Tl₅USe₅ in C2/m, monoclinic by r²SCAN+rVV10 → electron effective mass m_n* (density of states) 4.0 m_e, effective density of states in the conduction band at room temperature 2e+20 per cm³, energy of the next same-spin conduction band above the lowest conduction band 0.09 eV, hole effective mass m_h* 1.2 m_e, hole density-of-states effective mass 3.3 m_e, effective density of states at the valence band edge at room temperature 1.5e+20 per cm³
Sc₂Rh₅GeSi₂ in P4/mbm, tetragonal by DFT (r2SCAN) → ΔH_f -0.96 eV/atom
Rb₂HfAs₂S₆ in P-3, trigonal by hybrid DFT (HSE06) → calculated energy gap 2.65 eV
Cu₂HgSnTe₂Se₂ in C2, monoclinic by r²SCAN+rVV10 → electric field gradient V_zz at Te 36.0 ×10²¹ V/m², EFG asymmetry parameter η at the Te site 0.71, electric field gradient V_zz at Se 21.2 ×10²¹ V/m², EFG asymmetry parameter η at the Se site 0.62
CoMn₂S₄ in C2/m, monoclinic by DFT (r2SCAN) → electric field gradient V_zz at Co 6.70 ×10²¹ V/m², EFG asymmetry parameter η at the Co site 0.75, magnitude of e²qQ/h at the Co site 68.0 MHz, frequency of the uppermost Co NQR line 13.7 MHz, electric field gradient V_zz at Mn -0.46 ×10²¹ V/m², EFG asymmetry parameter η at the Mn site 0.17
Ti4GaC2P in P-6m2 by DFT (r2SCAN) → N_3d(E_F) of Ti in states/(eV·Ti atom) 0.82, N_4s(E_F) of Ga in states/(eV·Ga atom) 0.022, N_4p(E_F) of Ga in states/(eV·Ga atom) 0.17, N_2p(E_F) of C in states/(eV·C atom) 0.055, N_3p(E_F) of P in states/(eV·P atom) 0.26
Hg₂SnSiP₄ in I-4, tetragonal by DFT (r2SCAN) → effective mass of holes in the a–b plane 0.54 m_e, c-axis hole mass m_h,c 0.41 m_e
Ba₂CoO₄ in P2₁/c, monoclinic by r²SCAN+U → B_0 65 GPa
La₂PdPt₃Zn₄ in P-4m2, tetragonal by DFT (r2SCAN) → wavelength at the reflectance minimum 400 nm, reflectivity at the dip wavelength 44 %
ScMoMn in Imma, orthorhombic by DFT (r2SCAN) → avg. spin mag. moment per Mn (own + induced) 1.91 μB
SrMg₂Al₂ in I4/mmm, tetragonal by DFT (r2SCAN) → G 23.5 GPa, Young's modulus of elasticity 59.4 GPa, Poisson ratio (ν) 0.26, mass density 2.45 g/cc, bulk modulus −V(∂P/∂V) 41.3 GPa, Ranganathan–Ostoja-Starzewski anisotropy index 0.69
SrPbCr₂O₈ in P-3m1, trigonal by DFT (r2SCAN) → ΔH_f -2.08 eV/atom
YSc2HfN4 in P2/m by DFT (r2SCAN) → real part of the relative permittivity at 633 nm 1.3, optical dielectric constant (imaginary part, 633 nm) 0.43
YSc₃Pd₂ in Pmc2₁, orthorhombic by DFT (r2SCAN) → real part of the relative permittivity at 633 nm -3.0, optical dielectric constant (imaginary part, 633 nm) 15
Ca₄LaPd₂ in P2₁/m, monoclinic by DFT (r2SCAN) → electric field gradient V_zz at La -4.24 ×10²¹ V/m², EFG asymmetry parameter η at the La site 0.23, magnitude of e²qQ/h at the La site 21.1 MHz, frequency of the uppermost La NQR line 4.50 MHz
Lu₂ZrO₅ in Cmcm, orthorhombic by DFT (r2SCAN) → electron effective mass 0.51 m_e
PtSe₂O₅ in C2/c, monoclinic by r²SCAN+rVV10 → elastic tensor component C44 27.3 GPa, elastic tensor component C55 9.8 GPa, elastic tensor component C66 21.1 GPa, elastic tensor component C15 7.2 GPa, elastic tensor component C25 -12.3 GPa, elastic tensor component C35 -2.9 GPa
Na₂AcInS₄ in Imma, orthorhombic by DFT (r2SCAN) → E_above_hull 70 meV atom⁻¹, cohesive energy 4.03 eV/atom, mass density 4.41 g/cc, formation energy with SOC -1.539 eV/atom
Li2MgCrF6 in P1 by r²SCAN+U → E_above_hull 55 meV atom⁻¹, mass density 3.20 g/cc
CsBePuSe₃ in P2₁/m, monoclinic by hybrid DFT (HSE06) → calculated minimum direct band gap 2.15 eV
Sc₃PdZn₂ in P-3m1, trigonal by DFT (r2SCAN) → G 44.0 GPa, Young's modulus of elasticity 114 GPa, Poisson ratio (ν) 0.30, mass density 5.64 g/cc, bulk modulus −V(∂P/∂V) 93.8 GPa, Ranganathan–Ostoja-Starzewski anisotropy index 0.78
KNi₂O₄ in P-1, triclinic by r²SCAN+U → electron eff. mass (18° off the (100) normal) 0.95 m_e, electron effective mass at 18° from the b axis 2.1 m_e, m_e* at 2° from the ab-plane normal 6.4 m_e
Sr₂In₂Sn in C2/m, monoclinic by DFT (r2SCAN) → CIE 1976 lightness 76, CIELAB a* 1, CIELAB b* 1, CIELAB chroma C* 2
TlCuMnTeSe₂ in P2₁/m, monoclinic by DFT (r2SCAN) → barycentre of the filled part of the Mn 3d band referenced to the Fermi energy -3.42 eV, tellurium 5s occupation number per atom 1.8, barycentre of the filled part of the Te 5s band referenced to the Fermi energy -11.15 eV, tellurium 5p occupation number per atom 4.5, barycentre of the filled part of the Te 5p band referenced to the Fermi energy -2.53 eV, selenium 4p occupation number per atom 4.7